Calculated properties

crystal	functional	result
O migration along O–Si⁴⁺–O in amorphous SiO₂ (model E, site 1, ∠Si–O–Si = 112° and 160°)	HSE06 (VASP, on a learned potential's structure)	formation energy (reference: atom in c-Si) 4.87 eV; migration barrier 2.53 eV
Ga migration along the Si¹⁺–Si¹⁺–O path at the Si(110)/SiO₂ interface (model A, entry 61, Si–Si bond length 2.31 Å, Si–O–Si bond angle 150°)	PET-MAD (a learned potential)	formation energy (reference: atom in c-Si) 2.09 eV; migration barrier 1.12 eV
iridium Σ11(113) boundary hosting carbon in interstitial void no. 1	r2SCAN (VASP, on a learned potential's structure, mesh ang: 32)	segregation energy per defect -0.53 eV; grain boundary formation energy -0.105 J/m^2
B-doped a-Ti₀.₅₀Si₀.₅₀/Si contact (sample 5, dopant on Si site 1 in plane 5, with 4 Si neighbors)	DFT-r2SCAN	volume change on adding the dopant -11.2 Å^3; energy change remaining after removal of the dopant 0.00038 eV; unsigned residual change in volume following dopant removal 0.21 Å^3